[r2SCAN] c-elemental silicon, substitutional Au dopant complexed with a substitutional N dopant, total magnetization (μB): 1 for q = +1, 2 for q = 0 (remark: the spin is unsure; the carrier changes its orbital on the way; such barriers missed their lab check, and real ones can be far lower): Marcus barrier for electron capture in charge state +1 = 1.75 eV, Marcus barrier for hole capture in charge state 0 = 0.00 eV